At the r2SCAN+rVV10 level, an Ni_3 cluster adsorbed on the α-cristobalite SiO₂(101) surface at a coverage of 4.9 single silanols/nm² (remark: this method missed its lab check; reactions weren't searched for, so a lower one may exist) shows an energy of a form that breaks surface bonds, relative to the lowest intact form of -1.74 eV.
At the r2SCAN+rVV10 level, Pt_5 adsorbed on O-for-N substituted TiN(111) (the next N layer fully replaced by O) (remark: an idealized termination; this method missed its lab check; reactions weren't searched for, so a lower one may exist) shows an energy of a form that breaks surface bonds, relative to the lowest intact form of -1.03 eV.
At the r2SCAN+rVV10 level, an adsorbed Ni 2-mer on O-modified Ru(0001) (2×2 adlayer, θ = 1/4, hcp threefold sites) (remark: the slab's magnetism may be an artefact; this method missed its lab check; reactions weren't searched for, so a lower one may exist) shows an energy of a form that breaks surface bonds, relative to the lowest intact form of 0.08 eV.
At the r2SCAN+rVV10 level, monolayer MoS₂ with an adsorbed Ti_5 cluster (remark: this method missed its lab check; reactions weren't searched for, so a lower one may exist) shows an energy of a form that breaks surface bonds, relative to the lowest intact form of -4.21 eV.